First-principles data

formula & space group & system & functional & remark & result \\
\hline
Sc2S3 & C2/m & (131) surface, ending in Sc2S3 over Sc2S3 & r2SCAN & - & surface energy σ 0.6 J m⁻² \\
BaGa$_{2}$Ge$_{2}$O$_{8}$ & P2$_{1}$/c & K$_{Ba}$ & r2SCAN with HSE06 band edges & further charges may be stable & full width at half maximum of the emission band at 300 K for electron capture at charge 0 0.70 eV \\